Calculated properties

* YScO3 [R3c]: PBEsol (remark: without LO-TO splitting) ω_max(Γ) 640 1/cm
* tetragonal W3Si4 [No. 139]: r2SCAN (remark: without LO-TO splitting) ω_max(Γ) 443 1/cm
* triclinic GaAsSSe3 [No. 1]: r2SCAN lowest zone-center optical phonon frequency (negative if imaginary) 51.83 1/cm
* monoclinic CaP3 [No. 12]: HSE06 volume 20.4 Å^3/atom
* orthorhombic RuPd5GeSi2 [No. 38]: HSE06 DOS near E_F (about ±0.2 eV) 0.352 states/eV per atom
* γ-Mg2GeO4, biaxially strained by +2% in the (001) plane: HSE06 calculated band gap 5.03 eV [observed: Mg2GeO4 (spinel, Fd-3m): optical gap 5.1 eV (film, spectroscopic ellipsometry)]
* pyrite-type MgSe2: PBEsol ν_H 0.267, longitudinal sound velocity v_l (polycrystalline) 4.558 km s⁻¹, isotropic aggregate V_S 2.571 km s⁻¹, θ_D from the mean sound velocity 303.5 K
* tetragonal BaCu2AsP [No. 107], constrained to the BaRh2AsP lattice: HSE06 DOS near E_F (about ±0.2 eV) 0.438 states/eV per atom
* L12 TaIr3 [No. 221], under 6 GPa pressure: PBEsol calculated band gap 0.00 eV
* Rb3NbSe4 [I-43m]: r2SCAN formation energy per atom -1.31 eV/atom
* rhombohedral PdRuF6 [No. 148]: PBEsol (remark: doubtful: two programs disagree under PBEsol) DOS near E_F (about ±0.2 eV) 0.759 states/eV per atom
* tetragonal LiY2AuO2Te2 [No. 115], [100] axis strained uniaxially by +0.8%: PET-OMat-S (machine-learned potential) volume 20.2 Å^3/atom
* Pt3Ag2Cu [P-3m1]: PET-OMAD-S (machine-learned potential) single-crystal elastic constant C44 33.72 GPa, ν_H 0.356, longitudinal sound velocity v_l (polycrystalline) 4.074 km s⁻¹, isotropic aggregate V_S 1.925 km s⁻¹, θ_D from the mean sound velocity 262.1 K
* monoclinic ScNbS4 [No. 13]: PET-MAD-S 1.6 (machine-learned potential) Voigt–Reuss–Hill shear modulus 29.21 GPa, Young's modulus (Voigt–Reuss–Hill average) 78.26 GPa, ν_H 0.339, longitudinal sound velocity v_l (polycrystalline) 5.740 km s⁻¹, isotropic aggregate V_S 2.830 km s⁻¹, θ_D from the mean sound velocity 347.4 K
* monoclinic ordered Sr0.5Ca0.5I2 [No. 10], +2% biaxial (100) strain at constant perpendicular cell length: SevenNet-0+D3(BJ) (machine-learned potential) (remark: without LO-TO splitting) ω_max(Γ) 166 1/cm
* rhombohedral FeIr3 [No. 166]: PBEsol (remark: doubtful: two programs disagree under PBEsol) net magnetization 0.23 Bohr magnetons per atom